diamond cubic silicon, C–In defect pair (C_i–In_Si), charge 0, spin 1/2, about Cs symmetry, nucleus: Si with 4 Si at 2.33 to 2.36 Å, 3.16 Å from the atom with the most spin, mean of 2 alike | DD-PBE0 on HSE06 geometries (remark: sensitive to the k-mesh) | net spin on the atom (in its Voronoi cell) 0.036 electrons